First-principles data

OH on NH-covered TiN(111) (θ = 1 ML NH, next-layer N sites), molecular adsorption, coverage 1.08 nm⁻²; r2SCAN+rVV10 (remark: an idealized termination; a bond of the surface opens); d_min(O_ads-Ti_surf): 1.82 angstrom; largest Δr(O–H) upon adsorption: -0.016 angstrom
gas-phase reaction Ti(NMe2)4(py) → Ti(NMe2)4 + pyridine, py: pyridine; r2SCAN-D4//PBE0-D3(BJ) (remark: not checked against measurements); bond dissociation enthalpy at 298 K: 28.8 kJ/mol
gas-phase dissociative ionization e⁻ + IrCp(C4H6) → Ir(C4H6) + Cp⁺ + 2 e⁻, ligand: butadiene; PBE0-D3(BJ)//ωB97X-D3(BJ) (remark: not checked against measurements); Eth (thermochemical, 0 K): 13.69 eV
amorphous SiO2 surface bearing 1.4 free OH groups per square nanometer, etch step (*O)3SiF + HF(g) → (*O)2SiF2 + *OH (HF breaking the Si-O back bond, with a neighbouring group of the surface as the proton's relay), reacting Si: initial d(Si-F) = 1.58 Å, d(Si-O) = 1.63, 1.63, 1.65 Å, 1.63 Å bond broken, 1.45 nm² supercell; r2SCAN+rVV10 (remark: one patch of a glass that a learned potential made; one site of one small amorphous model; other bonds change too; the product has a lower form; the surface is metastable, as it has a lower form; charges from the smooth valence density); overall Bader (AIM) charge on the atoms of gas-phase origin with the products adsorbed on the surface: -0.16 e
a-Si3N4 with 4.3 NH2/nm² and 4.3 NH/nm², tricarbonyl(1,3-cyclohexadiene)ruthenium adsorbed on a full inhibitor layer of acetylacetone (enol) (bound by Hacac + NH2* → C5H7O2* + NH3; 3.4 per nm²), less one molecule per cell,, A = 1.16 nm² per cell; ωB97M-V//r2SCAN+rVV10 (remark: not checked against measurements; one patch of a glass that a learned potential made; the slab has a lower form); molecular adsorption energy, E(surface + molecule) − E(surface) − E(molecule): -0.86 eV
amorphous indium gallium zinc oxide with an atomic ratio of In:Ga:Zn = 5:1:6, O atom (bonded to 2 In and 2 Zn at 2.04 to 2.28 Å), no defects, quench #3; r2SCAN (remark: such values missed their lab check; a learned potential made the glass); ¹⁷O C_Q: -2.08 MHz; ηQ: 0.87
InGaZnO4 in a low-density amorphous state at 5.24 g/cm³, O atom (bonded to 3 In; 3.52 Å from the defect) at interstitial H (charge -1; as H on metal; nearest metals In at 1.9 Å, In at 2.1 Å, Ga at 3.1 Å, Zn at 3.3 Å and Zn at 3.5 Å); r2SCAN (remark: not checked against measurements; a learned potential made the glass; usually not the lowest form at this charge; without the cell's charged background, about 0.2 eV higher per unit of positive charge; with the core hole its sign may differ); ΔEB(O 1s, initial state) with respect to the pristine-film O average: -0.46 eV; ΔEB(O 1s, initial state) with respect to the same site in the defect-free cell: -0.08 eV
cobalt adatom on a free-standing trigonal-prismatic (2H) MoSe2 monolayer; r2SCAN+rVV10 (remark: not checked against measurements); binding energy of the free neutral atom to the sheet (positive if bound): 2.01 eV
one Al atom on free-standing monolayer 1H-MoS2 with one S vacancy in the top face, under 4% biaxial tensile strain, adsorption site on approach from below; r2SCAN+rVV10 (remark: this method missed its lab check); height relative to the layer mid-plane (negative below): -3.19 angstrom
amorphous Al2O3 between TaN(001) electrodes with 4.8 more O per nm², O atom (bonded to 1 Al at 1.75 Å and 1 Ta at 1.86 Å with an angle of 132°; 3.4 Å from the defect's centre; 2.0 Å into the amorphous Al2O3 from the electrode's outer plane) at an O vacancy (2.0 Å into the amorphous Al2O3 from the electrode's outer plane) in a stack; PBEsol ΔSCF on r2SCAN geometries (remark: atoms' shifts narrowly missed their lab check; one small model of the interface; the stack has a lower, rebuilt form; a lower structure may be missing); O 1s chemical shift relative to the same atom in the absence of the defect: 0.44 eV; initial-state O 1s binding energy shift relative to the same atom in the defect-free structure: 0.53 eV; contribution of final-state screening to the oxygen 1s XPS shift compared with the same atom without the defect: -0.09 eV
hexagonal AuLaSb (P63/mmc), geometry optimized at the r²SCAN level; r2SCAN + Boltzmann transport with a constant mean free path (remark: not checked against measurements; without dispersion, so weakly bound layers or chains may lie too far apart; its Fermi surface is small, so slight doping could change this greatly); orbital magnetoresistance with the field perpendicular to the current (three-axis average, field × mean free path = 100 T nm): 14 %; orbital magnetoresistance with the field perpendicular to the current (three-axis average, field × mean free path = 1000 T nm): 330 %; longitudinal orbital magnetoresistance Δρ/ρ at Bℓ = 100 T nm, averaged over three axes: 4.5 %; longitudinal orbital magnetoresistance Δρ/ρ at Bℓ = 1000 T nm, averaged over three axes: 25 %
polar orthorhombic (Pca21) ZrO2 with La on 3.12% of the cation sites, Y on 3.12% of the cation sites and compensating vacancies on 1.56% of the O sites, stress-free, one quasi-random Zr30LaYO63 cell, uniform polarization reversal with oxygen crossing the cation planes, through Pbcm; r2SCAN (remark: the same calculation in r2SCAN+rVV10 missed its lab check; real films switch at far lower fields); theoretical intrinsic coercivity from the steepest slope of the polarization-reversal path, forward: 14.9 MV/cm; theoretical intrinsic coercivity from the steepest slope of the polarization-reversal path, backward: 15.0 MV/cm